r2SCAN+rVV10 predicts that the reaction MoO2Cl2 → MoO2Cl* + Cl* at a full inhibitor layer of bis(dimethylamino)dimethylsilane (bound by SiMe2(NMe2)2 → SiC4H12N* + C2H6N*; 1.3 per nm²) on clean C54-TiSi₂(001) (1.57 nm² supercell) (remark: not checked against measurements; the slab has a lower form) has a reaction energy with the products still adsorbed, referenced to the separated reactants of -5.65 eV. rev-vdW-DF2//r2SCAN+rVV10 gives the reaction O-H* + MoO2Cl2 → O-MoO2Cl* + HCl at a full inhibitor layer of pinacolborane (bound by HBpin + H* → BC6H12O2* + H2; 2.7 per nm²), less one molecule per cell, on non-crystalline Al₂O₃ with 7.2 surface OH groups per square nanometer (1.11 nm² supercell) (remark: not checked against measurements; one patch of a glass that a learned potential made; other bonds change too; the slab has a lower form) a reaction energy with the products still adsorbed, referenced to the separated reactants of -1.35 eV and a reaction energy from the separated reactants to the separated products of -0.62 eV. optB88-vdW//r2SCAN+rVV10 gives the reaction C6H11O* + H* → C6H12O at a full inhibitor layer of 3-hexyne (bound by hexyne + H* → C6H11*; 2.8 per nm²) on OH-terminated wz-CoO(0001), 5.7 bridge-bonded OH per nm², a model for cobalt's native oxide (1.40 nm² supercell) (remark: r2SCAN+rVV10 missed its lab check on layers' densities and losses; this method nearly closes the oxide's gap) a ΔE_rxn (adsorbed products) of 1.33 eV, a reaction energy after desorption of the gaseous product of 2.27 eV and a desorption energy E_des of the gas-phase product of 0.94 eV. rev-vdW-DF2//r2SCAN+rVV10 predicts that the reaction HfCl4 → HfCl3* + Cl* at a full inhibitor layer of trimethoxy(propyl)silane (bound by Si(nPr)(OMe)3 → SiC6H15O3* + ½ H2; 1.4 per nm²) on Co(0001) (clean surface) (1.47 nm² supercell) (remark: not checked against measurements) has a reaction energy with the products still adsorbed, referenced to the separated reactants of -1.41 eV. rev-vdW-DF2//r2SCAN+rVV10 predicts that the reaction C4H11O3Si* + H2O → Si(nBu)(OH)3 + OH* at a full inhibitor layer of butyltrihydroxysilane (bound by Si(nBu)(OH)3 → SiC4H11O3* + ½ H2; 5.1 per nm²) on Ru(0001) (clean surface) (1.57 nm² supercell) (remark: r2SCAN+rVV10 missed its lab check on layers' densities and losses) has a reaction energy from the separated reactants to the separated products of 0.92 eV. r2SCAN+rVV10 predicts that the reaction Ru(EtCp)(dmpd) → RuC14H20* (in which its Ru-C bond parts; Ru(EtCp)(dmpd) = (2,4-dimethylpentadienyl)(ethylcyclopentadienyl)ruthenium) on amorphous MoO₃, OH coverage 4.1 nm⁻² (native MoOx model) (1.46 nm² supercell) (remark: not checked against measurements; one patch of a glass that a learned potential made; the path was followed in a higher electronic state) has a reaction energy with the products still adsorbed, referenced to the separated reactants of -1.83 eV. rev-vdW-DF2//r2SCAN+rVV10 gives the reaction GaCl3 → GaCl2* + Cl* at a full inhibitor layer of aniline (bound by aniline → C6H6N* + ½ H2; 4.5 per nm²) on clean TiN(100) surface (1.78 nm² supercell) (remark: not checked against measurements; other bonds change too) a reaction energy with the products still adsorbed, referenced to the separated reactants of -0.12 eV. r2SCAN+rVV10 predicts that the reaction Hf(NEtMe)4 → Hf(NEtMe)3* + NEtMe* (opening one of the surface's Si-O bonds; Hf(NEtMe)4 = tetrakis(ethylmethylamido)hafnium) on amorphous SiO₂ bearing 4.1 fluorine atoms per square nanometer (1.45 nm² supercell) (remark: not checked against measurements; one patch of a glass that a learned potential made; the slab has a lower form) has a reaction energy before product desorption, relative to the separated reactants, with the surface annealed of -1.72 eV. rev-vdW-DF2//r2SCAN+rVV10 gives the reaction Ru(chd)(CO)3 → Ru(chd)(CO)2* + CO* (Ru(chd)(CO)3 = tricarbonyl(1,3-cyclohexadiene)ruthenium) at a full inhibitor layer of pyridine (bound by pyridine → C5H4N* + ½ H2; 4.7 per nm²), less one molecule per cell, on Cu(111) (clean surface) (1.48 nm² supercell) (remark: not checked against measurements; the inhibitors move aside, over an unknown barrier) a reaction energy with the products still adsorbed, referenced to the separated reactants of 1.27 eV. optB88-vdW//r2SCAN+rVV10 gives the reaction [C4H9S]* + ZnEt2 → Et* + [C4H9S]ZnEt (ZnEt2 = diethylzinc) at a full inhibitor layer of butanethiol (bound by BuSH + OH* → C4H9S* + H2O; 3.3 per nm²) on non-crystalline HfO₂ with 6.7 surface OH groups per square nanometer (1.19 nm² supercell) (remark: not checked against measurements; in the adsorbed product the ligand only bridges to the surface; one patch of a glass that a learned potential made) a reaction energy with the products still adsorbed, referenced to the separated reactants of -0.06 eV. rev-vdW-DF2//r2SCAN+rVV10 predicts that the reaction Hf(NMe2)4 → Hf(NMe2)3* + NMe2* (Hf(NMe2)4 = tetrakis(dimethylamido)hafnium) at a full inhibitor layer of butanethiol (bound by BuSH → C4H9S* + ½ H2; 6.5 per nm²) on bare NiAl(110) (0.92 nm² cell) (remark: not checked against measurements; a product has no bond to the surface, and might desorb; a surface atom is drawn up, over an unknown barrier; includes a rearrangement of the surface) has a reaction energy with the products still adsorbed, referenced to the separated reactants of 1.16 eV. optB88-vdW//r2SCAN+rVV10 predicts that the reaction RuCp2 → C10H9Ru* + H* (by C-H scission; RuCp2 = bis(cyclopentadienyl)ruthenium) on Ir(111) (clean surface) (1.02 nm² supercell) (remark: not checked against measurements) has a reaction energy before product desorption, relative to the separated reactants, with the surface annealed of -1.80 eV. rev-vdW-DF2//r2SCAN+rVV10 gives the reaction MoCl4* + H2 → MoHCl3* + HCl on disordered RuO2 layer on Ru(0001), with 3.8 OH per nm² (a model of ruthenium's native oxide), carrying the product of MoCl5 → MoCl4* + Cl* (1.57 nm² supercell) (remark: not checked against measurements; its electronic state is in doubt; one patch of a glass that a learned potential made; the precursor's own reaction is doubtful) a reaction energy with the products still adsorbed, referenced to the separated reactants of 0.75 eV, a reaction energy from the separated reactants to the separated products of 1.52 eV and a desorption energy E_des of the gas-phase product of 0.77 eV. optB88-vdW//r2SCAN+rVV10 predicts that the reaction [C8H17S]* + MoO2Cl2 → Cl* + [C8H17S]MoO2Cl at a full inhibitor layer of 1-octanethiol (bound by OctSH → C8H17S* + ½ H2; 5.9 per nm²), less one molecule per cell, on bare Mo(110) (1.54 nm² cell) (remark: not checked against measurements; the reference layer relaxed to a lower form) has a reaction energy from the separated reactants to the separated products of 2.19 eV. r2SCAN+rVV10 predicts that the reaction Ru(C6H6)(chd·H)* + H2 → RuH(C6H6)* + chd·H2 on Si(100)-(2×1), with one H on each dimer atom, carrying the product of Si-H* + Ru(C6H6)(chd) → Si-Ru(C6H6)(chd·H)* (1.18 nm² supercell) (remark: not checked against measurements; the gaseous product is hardly bound there) has a reaction energy with the products still adsorbed, referenced to the separated reactants of 0.29 eV. r2SCAN+rVV10 predicts that the reaction Ru(chd)(cymene·H)* + H2 → RuH(chd)* + cymene·H2 (with further changes of bonds) on amorphous WO3 with 4.1 OH per nm² (a model of tungsten's native oxide), carrying the product of O-H* + Ru(cymene)(chd) → O-Ru(chd)(cymene·H)* (1.46 nm² supercell) (remark: not checked against measurements; one patch of a glass that a learned potential made; other bonds change too) has a reaction energy with the products still adsorbed, referenced to the separated reactants of -0.38 eV, a reaction energy from the separated reactants to the separated products of 1.24 eV and a desorption energy E_des of the gas-phase product of 1.63 eV. optB88-vdW//r2SCAN+rVV10 predicts that the reaction B2H6 → B2H5* + H* (opening one of the surface's Si-Ge bonds) on H-terminated Si₀.₅Ge₀.₅(100)-(2×1) (one H per dimer atom) (1.22 nm² supercell) (remark: not checked against measurements; one random arrangement of the alloy) has a reaction energy with the products still adsorbed, referenced to the separated reactants of -0.04 eV. optB88-vdW//r2SCAN+rVV10 predicts that the reaction Mo(NMe2)4 → Mo(NMe2)3* + NMe2* (Mo(NMe2)4 = tetrakis(dimethylamido)molybdenum) at a full inhibitor layer of aniline (bound by aniline → C6H6N* + ½ H2; 2.7 per nm²), less one molecule per cell, on bare W(110) (1.48 nm² cell) (remark: not checked against measurements) has a reaction energy with the products still adsorbed, referenced to the separated reactants of -0.36 eV. optB88-vdW//r2SCAN+rVV10 predicts that the reaction Ru(EtCp)2 → Ru(EtCp)* + EtCp* (Ru(EtCp)2 = bis(ethylcyclopentadienyl)ruthenium) on Ta(110) (clean surface) (1.23 nm² supercell) (remark: not checked against measurements) has a reaction energy with the products still adsorbed, referenced to the separated reactants of -4.67 eV. HSE06-D3(BJ)//r2SCAN+rVV10 gives the reaction Si(nPr)(OMe)3 → Si(nPr)(OMe)2* + OMe* (with one of the surface's OH pulled off it and onto the Si; Si(nPr)(OMe)3 = trimethoxy(propyl)silane) on hydroxylated m-ZrO₂(-111) surface (4.5 bridging OH/nm²) (1.33 nm² supercell) (remark: not checked against measurements) a reaction energy with the products still adsorbed, referenced to the separated reactants of -2.13 eV. optB88-vdW//r2SCAN+rVV10 gives the reaction [C5H7O2]* + TiCl4 → Cl* + [C5H7O2]TiCl3* at a full inhibitor layer of acetylacetone (enol) (bound by Hacac + OH* → C5H7O2* + H2O; 2.0 per nm²), less one molecule per cell, on amorphous TiO2 with 4.1 OH per nm² (1.46 nm² cell) (remark: not checked against measurements; one patch of a glass that a learned potential made) a reaction energy with the products still adsorbed, referenced to the separated reactants of -0.42 eV. rev-vdW-DF2//r2SCAN+rVV10 gives the reaction [C9H21NO3Si]H* + HfCl4 → [C9H21NO3Si]HfCl3* + HCl at a full inhibitor layer of (3-aminopropyl)triethoxysilane (bound by APTES → SiC9H22NO3* + H*; 1.7 per nm²), less one molecule per cell, on non-crystalline Si₃N₄ with 4.3 surface NH₂ and 4.3 surface NH per square nanometer (1.16 nm² supercell) (remark: not checked against measurements; its edge-sharing tetrahedra may be unusually reactive; one patch of a glass that a learned potential made; the slab has a lower form) a reaction energy from the separated reactants to the separated products of -0.07 eV. HSE06-D3(BJ)//r2SCAN+rVV10 predicts that the reaction O-H* + MoO2Cl2 → O-MoO2Cl* + HCl at a full inhibitor layer of (dimethylamino)trimethylsilane (bound by SiMe3(NMe2) + H* → SiC3H9* + C2H7N; 2.3 per nm²) on hydroxylated rutile SnO2(110), with 4.7 terminal OH and 4.7 bridging OH per nm² (1.29 nm² cell) (remark: not checked against measurements; sensitive to the slab's thickness) has a reaction energy from the separated reactants to the separated products of 0.83 eV. ωB97M-V//r2SCAN+rVV10 gives the reaction Mo(C6H6)(C6H6·H)* + H2 → MoH(C6H6)(C6H6·H)* + H* (with that H on an atom that held the fragment) on a-Ta₂O₅ (4.7 OH nm⁻²) bearing O-Mo(C₆H₆)(C₆H₆·H)* from O-H* + Mo(C₆H₆)₂ → O-Mo(C₆H₆)(C₆H₆·H)* (1.27 nm² supercell) (remark: not checked against measurements; a product has no bond to the surface, and might desorb; one patch of a glass that a learned potential made; other bonds change too; the slab has a lower form) a reaction energy with the products still adsorbed, referenced to the separated reactants of -0.02 eV.